First-principles data

Task: estimate the r²SCAN result for YCuO3 in No. 185 (remark: has imaginary modes; without LO-TO splitting).
Answer: highest optical phonon frequency at Γ 750 cm^-1